crystal & symmetry & system & method & remark & result \\
\hline
Nb$_{23}$ReAl$_8$ & I-4m2 & - & DFT (PBEsol) & - & density of states N(E) averaged over approximately E$_F$ ± 0.4 eV 1.190 states/eV per atom \\
InSiTe3 & P-31m & - & hybrid DFT (HSE06) & - & computed largest eigenvalue gap in the neighborhood of the Fermi level 0.974 eV; computed E$_{gap}$ (HOMO-LUMO) 0.974 eV \\
MgCo$_2$O$_3$ & Immm & - & DFT (r2SCAN) & not the ground state & volume 9.5 Å3/atom \\
Li$_4$HgP$_2$ & R-3m & Mn$_\text{Li}$ (6-fold site), 1 out of 16 & DFT-LDA & - & net magnetic moment of the simulation cell (spin only) 4.067 Bohr magnetons; maximum local spin moment 3.534 Bohr magnetons \\